We ran DFT (PBEsol) on cubic MnCoPtAl in F-43m, No. 216 (-1% biaxial strain parallel to (110)) and found that its density is 10.94 g/cm^3, its average nearest-neighbor distance is 2.531 Å, its shortest Al–neighbor distance in the first coordination shell is 2.529 Å, its first-shell Al bond distance (max.) is 2.569 Å and its ε_⊥ (normal to the (110) plane) is 0.774 %. We ran AM05 on AgInSe2 in P42/m and found that its CBM effective mass is 0.42 mₑ. Measurements on unstrained Fe (phase not stated) find a saturation moment per atom of 2.22 μB (bulk crystalline). When cubic iron (Fe) in Fm-3m, No. 225 (uniaxially strained by +1.5% along [111], zero transverse strain) is calculated with PBEsol+SOC (remark: doubtful), the net magnetic moment μ is 0.46 μB/atom. We ran mBEEF on monoclinic C13H6Cl2N3O2 in P21/c, No. 14 (-4.5% biaxial strain parallel to (001)) and found that its calculated minimum direct energy gap is 0.913 eV. We ran GW (G0W0@PBE) on trigonal ScInAl2O6 in P-3m1, No. 164 and found that its calculated energy band gap is 4.74 eV. When cubic ScIr2Hf in Fm-3m, No. 225 is calculated with SCAN, the E_form is -1.14 eV atom⁻¹. When tetragonal Y2CoPt in P4/mmm, No. 123 (constrained to the Y2CoNi lattice) is calculated with SevenNet-l3i5 (machine-learned potential), the single-crystal elastic constant C44 is 10.21 GPa, the VRH Poisson's ratio is 0.418, the longitudinal sound speed in the polycrystalline material is 3.888 km s⁻¹, the polycrystalline transverse sound velocity is 1.455 km s⁻¹ and the elastic-constant Debye temperature T_D is 183.5 K. We ran hybrid DFT (HSE06) on monoclinic In6Al3GaP10 in Pm, No. 6 and found that its lattice constant a is 7.009 Å, its b-axis lattice constant is 4.048 Å, its c is 16.72 Å, its density is 4.062 g/cm^3, its average nearest-neighbor distance is 2.436 Å and its β (conventional cell) is 98.03 °. When InGaB2As4 in Cm is calculated with PET-MAD-S 1.6 (machine-learned potential), the lowest zone-center optical phonon frequency (negative if imaginary) is 60.25 cm⁻¹. We ran MACE-MPA-0 (machine-learned potential) on hexagonal Mg7Li in P-6m2, No. 187 and found that its V/N is 22.4 A^3/atom. When monoclinic AuAlSnSe4 in C2, No. 5 (ordered I-4 structure) is calculated with AM05, the calculated energy band gap is 0.52 eV. When TiAs2O6F2 in P-3m1 (on the lattice of TiP2O6F2) is calculated with evGW0@r2SCAN, the calculated energy band gap is 5.75 eV.